{"compound": "Rb2PdSSe", "space_group": "Cmc21", "system": "neutral rubidium-site vacancy (9-fold site), supercell size: 30 atoms", "method": "r2SCAN", "remark": "doubtful", "total spin moment m_s of the cell [μB]": 0.996}
{"compound": "BaLaAlS4", "space_group": "P21/m", "system": "tin replacing aluminum, 1/4 substitution", "method": "r2SCAN+D3(BJ)", "total spin moment m_s of the cell [μB]": 1, "maximum local spin moment [μB]": 0.182}